DFT results

| crystal | case | method | remark | Fermi-referenced Hf 4f binding energy of the solid minus the vacuum-referenced value for HfF4 gas [eV] |
|---|---|---|---|---|
| monoclinic HfO2(010) between TiN(001) electrodes with 7.5 more O per nm² | Hf atom (bonded to 1 F at 2.02 Å and 5 O at 2.02 to 2.19 Å; bonded to the added F; 3.1 Å into the monoclinic HfO2(010) from the electrode's outer plane) at F on O's site (1.6 Å into the monoclinic HfO2(010) from the electrode's outer plane) in a stack | LAK ΔSCF on r2SCAN geometries | atoms' shifts narrowly missed their lab check; one small model of the interface; the oxide's binding energies are probably too high | -8.30 |